PBE gives L10 NiPd (P4/mmm atomic arrangement with 67% mixed pairs) (remark: doubtful: it includes the strain energy of another functional's geometry) an energy relative to the P4/mmm ordering with 22% unlike pairs of 17.30 meV per atom.